We ran PET-OMat-S (machine-learned potential) on monoclinic Zr3Ti2VNi2 in C2, monoclinic (remark: without LO-TO splitting) and found that its highest zone-center phonon is 277 cm⁻¹.
When MnSn6 in Cmcm (at 2 GPa) is calculated with r2SCAN, the density of states within about 0.4 eV of the Fermi level is 0.520 states/eV per atom, the spin polarisation near the Fermi level is -6.36 % and the largest spin moment on one atom is 3.811 μB.
We ran r²SCAN+D3(BJ) on BiSnPS6 in R3 (+1.5% biaxial strain in the (0001) plane) and found that its energy relative to the unstrained cell is 3.715 meV/atom and its mean in-plane stress, positive in tension is 1.837 GPa.
When Mn3Ni5 in Cmmm is calculated with SOGGA, the density of states within about 0.2 eV of the Fermi level is 0.851 states/eV per atom, the spin polarisation near the Fermi level is 18.93 % and the largest spin moment on one atom is 3.287 μB.
We ran r2SCAN on orthorhombic MoN (molybdenum mononitride) in Pnma, orthorhombic and found that its density of states within about 0.4 eV of the Fermi level is 0.383 states/eV per atom.
When hexagonal CsTmS2 in P63/mmc, hexagonal is calculated with r2SCAN, the largest spin moment on one atom is 1.886 μB.
We ran HSE06 on monoclinic CoPtAl2 in P21, monoclinic (+0.75% strain applied along the [100] axis) (remark: doubtful) and found that its volume is 13.7 Å³ per atom.
When cubic Ag7In in Fm-3m, cubic is calculated with PET-OMat-S (machine-learned potential), the formation energy is -0.04 eV per atom.
When monoclinic CoCu5 in C2/m, monoclinic (in the unit cell of CoNi5) is calculated with OFR2, the density of states within about 0.2 eV of the Fermi level is 0.496 states/eV per atom, the spin polarisation near the Fermi level is -34.81 % and the largest spin moment on one atom is 1.379 μB.
When monoclinic Ca2LaBiO6 in C2/m, monoclinic is calculated with r2SCAN, the transverse speed of sound in a polycrystal is 2.909 km/s and the elastic Debye temperature is 391.6 K.
We ran HSE06+D3 on C2F3N in Cmc21 (at 3 GPa) and found that its lattice constant a is 6.487 Å, its lattice constant b is 5.507 Å, its lattice constant c is 8.136 Å, its density is 2.172 g/cm³, its mean distance to the nearest neighbour is 1.269 Å and its mean distance from the F site to its first shell of neighbours is 1.330 Å.
When orthorhombic Ta2Mn3Al in Cmmm, orthorhombic (ε_biax = +2.4% in the (001) plane, all other strains zero) is calculated with PBEsol+DMFT, the computed band gap is 0.00 eV.
We ran r2SCAN on SnGe3Si6 in R3m and found that its formation energy is 0.07 eV per atom.
We ran PET-OMat-S (machine-learned potential) on tetragonal Co2Pt4AuNi in P4mm, tetragonal and found that its bulk modulus is 187 GPa.
We ran r²SCAN+SOC on rhombohedral Hf2Nb2WC5 in R3m, rhombohedral (R3m configuration, 10% heteroatomic pairs) and found that its density of states within about 0.4 eV of the Fermi level is 0.295 states/eV per atom.
When orthorhombic LaPtAlGe in Cmcm, orthorhombic (+2% strain applied along the [010] axis) is calculated with AM05, the density of states within about 0.2 eV of the Fermi level is 0.607 states/eV per atom.